a single Ir adatom at an A step (with a square microfacet), with In in every second site of its edge, of Ir(111) by transition-state theory on PBEsol with r2SCAN+rVV10's prefactor (remark: the same calculation in r2SCAN+rVV10 missed its lab check on barriers; the adatom is metastable, as it's lower once it enters or rearranges the surface; the added element's arrangement is assumed; the prefactor is assumed, and may be tenfold off) => Γex per path for step descent at 25 °C 5.1e+09 s⁻¹, Γex per path for step descent at 100 °C 1.8e+10 s⁻¹, Γex per path for step descent at 250 °C 7.3e+10 s⁻¹
a single Cu adatom at an A step (with a square microfacet), with In in every second site of its edge, of Cu(111) by transition-state theory on r2SCAN+rVV10 (remark: this method missed its lab check on barriers; the adatom is metastable, as it's lower once it enters or rearranges the surface; the added element's arrangement is assumed; the prefactor is assumed, and may be tenfold off) => Γex per path for step descent at 25 °C 3e+09 s⁻¹, Γex per path for step descent at 100 °C 1.1e+10 s⁻¹, Γex per path for step descent at 250 °C 4.9e+10 s⁻¹
single Rh adatom at an Sn-substituted B-type step of Rh(111), with every second edge atom replaced by Sn by transition-state theory on RPBE with PBEsol's prefactor (remark: the same calculation in r2SCAN+rVV10 missed its lab check on barriers; the adatom is metastable, as it's lower once it enters or rearranges the surface; the added element's arrangement is assumed; the prefactor is assumed, and may be tenfold off) => Γex per path for step descent at 25 °C 6e+10 s⁻¹